{"formula": "CaSi", "sg": "Cmcm", "case": "stoichiometric crystal", "xc": "RPBE + transition-state theory with r2SCAN vibrations", "remark": "the same calculation in r2SCAN missed its lab check on diffusion in compounds; a lower path may exist", "-d ln D/d(1/kBT) at 300 °C, D being the net-transport (not tracer) diffusivity of Ca along b [eV]": 2.37, "lg D of Ca parallel to b at 100 °C, mass-transport diffusivity rather than tracer diffusivity, D in cm² s⁻¹": -32.6, "lg D of Ca parallel to b at 300 °C, mass-transport diffusivity rather than tracer diffusivity, D in cm² s⁻¹": -21.4, "lg D of Ca parallel to b at 400 °C, mass-transport diffusivity rather than tracer diffusivity, D in cm² s⁻¹": -18.3}